hydroxylated monoclinic HfO2(001), with 7.6 bridging OH per nm², then modified (added HCl: 5.7 per nm²), recoil ejection of H2O from the surface, kick along the outward normal to the group H2O as a whole, which has 1 O-Hf bond to the surface and whose O lies 1.14 Å below the highest atom, 1.06 nm² cell at 0 K by PBEsol on r2SCAN geometries (remark: not checked against measurements) -> frozen-atom removal energy (to take neutral H2O far away with every atom frozen) 1.96 eV
Si(111) with singly terminated top-layer atoms (2.6 per nm² carrying F instead of Cl, any others keeping Cl), recoil ejection of F from the surface, kick along the outward normal to the F atom, which has 1 F-Si bond to the surface and lies 0.45 Å below the highest atom, 1.15 nm² cell at 0 K by r2SCAN+rVV10 on r2SCAN geometries (remark: the same calculation in r2SCAN missed its lab check on differences between elements' cohesive energies) -> frozen-atom removal energy (to take neutral F far away with every atom frozen) 5.79 eV